Task: estimate the HISS result for the (110) surface plane of cubic Rh$_2$NiGe in Fm$\bar{3}$m (8.3 Å thin film) (remark: doubtful: it includes the strain energy of another functional's geometry).
Answer: E$_{surf}$ 0.76 J m-2

Q: What does HSE06 give for the (10-10) surface of Ti5Co in P63/mmc (14.1 Å film) (remark: doubtful: it includes the strain energy of another functional's geometry)?
A: The E$_{surf}$ is 1.80 J m-2.

Task: estimate the r²SCAN result for the (110) surface plane of tetragonal Nb$_8$Ir in I4/mmm (6.8 Å thin film).
Answer: E$_{surf}$ 2.60 J m-2

Q: What does HSE06 give for the (10$\bar{1}$0) surface plane of rhombohedral CaMgSc$_2$Zn$_4$ in R$\bar{3}$m (6.8 Å thin film) (remark: doubtful: it includes the strain energy of another functional's geometry)?
A: The E$_{surf}$ is 1.13 J m-2.

Q: What does HSE06 give for the (100) surface plane of tetragonal LaIr$_2$Al$_2$ in P4/nmm (6.4 Å thin film) (remark: doubtful: it includes the strain energy of another functional's geometry)?
A: The E$_{surf}$ is 1.67 J m-2.

Task: estimate the SevenNet-0 (machine-learned potential) result for the (100) surface plane of tetragonal BaLaFeO$_4$ in I4mm (5.6 Å thin film).
Answer: E$_{surf}$ 0.84 J m-2

Task: estimate the PET-OMat-S (machine-learned potential) result for the (10$\bar{1}$1) surface plane of hexagonal YNi$_6$Ge$_6$ in P6/mmm (7.7 Å thin film).
Answer: E$_{surf}$ 1.10 J m-2

Task: estimate the HSE06 result for the (001) surface of Sc3PdGe3 in C2/m (12.3 Å film) (remark: doubtful: it includes the strain energy of another functional's geometry).
Answer: E$_{surf}$ 1.37 J m-2

Q: What does r2SCAN+SOC give for the (001) surface of Ca4PdIn in C2/c (11.2 Å film) (remark: doubtful: it includes the strain energy of another functional's geometry)?
A: The E$_{surf}$ is 0.68 J m-2.

Q: What does r2SCAN+SOC give for the (10$\bar{1}$0) surface plane of hexagonal Hf$_3$AuCu$_2$Zn$_3$ in P$\bar{6}$2m (12.0 Å thin film) (remark: doubtful: it includes the strain energy of another functional's geometry)?
A: The E$_{surf}$ is 2.35 J m-2.

Task: estimate the r2SCAN+SOC result for the (001) surface plane of cubic WSTe in F$\bar{4}$3m (15.2 Å thin film) (remark: doubtful: it includes the strain energy of another functional's geometry).
Answer: E$_{surf}$ 0.45 J m-2

Task: estimate the r²SCAN result for the (010) surface of Cs2LiSb in Cmcm (8.7 Å film).
Answer: E$_{surf}$ 0.29 J m-2

Task: estimate the rev-vdW-DF2 result for the (010) surface plane of orthorhombic Ba$_2$Sr$_3$Pd in Immm (11.9 Å thin film) (remark: doubtful: it includes the strain energy of another functional's geometry).
Answer: E$_{surf}$ 0.42 J m-2

Q: What does BEEF-vdW give for the (100) surface plane of tetragonal MgPd$_5$Zn$_2$ in I4/mmm (6.1 Å thin film) (remark: doubtful: it includes the strain energy of another functional's geometry)?
A: The E$_{surf}$ is 1.29 J m-2.

Task: estimate the PBEsol result for the (100) surface plane of tetragonal In$_2$AlPSb$_2$ in I$\bar{4}$m2 (6.6 Å thin film).
Answer: E$_{surf}$ 0.59 J m-2

Q: What does r²SCAN give for the (100) surface plane of tetragonal Cs$_2$TiBr$_5$I in I4mm (15.3 Å thin film)?
A: The E$_{surf}$ is 0.10 J m-2.